Computed values

[PET-OMat-S (machine-learned potential)] ZrNb5Mo10 (space group I-42m, no. 121), close pair: pair association energy (negative favors association) = -0.025 eV